Simulation summary

Crystal	Space group	System	Method	Remark	Result
Pt5GeP	P4/mmm	-	DFT-PBEsol	-	lowest zone-center optical phonon frequency (negative if imaginary) 44.83 cm⁻¹
Co₂AuCuN	P4/mmm	-	WC	not the ground state	net spin moment 0.00 Bohr magnetons per atom
Mg₅ZnSSe₅	R3	-	DFT-PBEsol	-	electron effective mass 0.18 m_e
RbCuMnTe₂	I4̄m2	uniaxial [001] strain of +2.4%	DFT-HSE06	-	mean strain normal to the load axis -0.453 %
Sc₂Pd₆B	Fm3̄m	-	DFT-r2SCAN	-	D(E) averaged from about 0.2 eV below to about 0.2 eV above E_F 0.683 states/eV per atom
C₁₆H₁₂N₈Se₂	P1̄	-	r2SCAN+D3(BJ)	doubtful	orientationally averaged effective hole mass (harmonic average) 4.036 m_e
AuBiAs	P2₁3	-	WC	-	calculated E_g 0.00 eV
Cd₆S₂Se₃Te	Pm	-	Stillinger-Weber (force field)	-	bulk elastic modulus 54 GPa
La₂PdZnSb₂O₂	P4̄m2	at the lattice parameters of La₂PdZnAs₂O₂	DFT-HSE06	-	calculated E_g 0.00 eV
Ru2PdNiSiGe3	P1	P1 order with 50% unlike pairs	PET-OMat-S (machine-learned potential)	-	isotropic aggregate V_S 2.716 km/s; Debye temperature from elastic wave velocities 369.2 K
Mg₂ScHg	I4/mmm	-	v2-sregTM	-	calculated E_g 0.00 eV
Ta3Pd	Pm-3n	-	r2SCAN+rVV10	-	cell volume per atom 17.1 Å^3/atom